Calculated properties

| compound | space group | system | theory | relative energy vs. the Pm ordering with 62% heteroatomic pairs [meV per atom] |
|---|---|---|---|---|
| PbCd2ZnSe4 | P1 | - | HSE06 hybrid DFT | -1.674 |
| Al3CNP2Si | #6 | ordered Pm structure with 46% unlike-atom pairs | MACE-MPA-0 (machine-learned potential) | 88.91 |